A neutral Sn-on-Pt antisite (site 1 of 2) in a sheet of SnPt3S8 (36-atom cell) was studied in PBEsol, where its electron affinity equals 4.66 eV.
Within TPSS, the Zn3S2Se (11-20) surface (P3m1) (5.8 Å thick film) is found to have an electron affinity of 3.46 eV.